{"compound": "VSeBr", "space_group": "P21/m", "method": "PBEsol+DMFT", "maximum dynamically screened moment of a d shell in the paramagnetic state [μB]": 1.949, "highest instantaneous on-site magnetic moment of the d electrons [μB]": 2.427}